DFT results

hybrid DFT (HSE06) run on monoclinic hafnium oxide (space group P21/c, monoclinic), Co substituting for Hf, charge 0, spin 5/2, about C1 symmetry, nucleus: O with 3 Hf at 2.13 to 2.25 Å and 1 Co at 2.14 Å, 2.14 Å from the atom with the most spin (remark: a lower, rearranged state exists) finished: ¹⁷O isotropic hyperfine coupling constant = -8.51 MHz, anisotropic ¹⁷O hyperfine coupling constant b (A∥ = a + 2b) = -2.51 MHz, C_Q(¹⁷O) = -1.46 MHz, η = 0.68, net unpaired spin inside the atomic Voronoi polyhedron = 0.076 electrons, s-projected spin magnetization within the atom's PAW sphere = 0.005 electrons
DD-PBE0 on HSE06 geometries run on low quartz (silica), Ir substituting for Si, charge 0, spin 3/2, about C1 symmetry, nucleus: O with 1 Si at 1.61 Å and 1 Ir at 1.84 Å, part of the defect, 1.84 Å from the atom with the most spin finished: ¹⁷O isotropic hyperfine coupling constant = -8.11 MHz, anisotropic ¹⁷O hyperfine coupling constant b (A∥ = a + 2b) = 6.89 MHz, C_Q(¹⁷O) = -5.19 MHz, net unpaired spin inside the atomic Voronoi polyhedron = 0.240 electrons
r²SCAN on HSE06 geometries run on α-alumina, Fe substituting for Al, charge +1, spin 1, about C1 symmetry, nucleus: O with 3 Al at 1.89 to 2.01 Å and 1 Fe at 1.91 Å, 1.91 Å from the atom with the most spin (remark: in a test radical the isotropic part was over 25% off the all-electron value) finished: ¹⁷O isotropic hyperfine coupling constant = -1.08 MHz, anisotropic ¹⁷O hyperfine coupling constant b (A∥ = a + 2b) = 2.24 MHz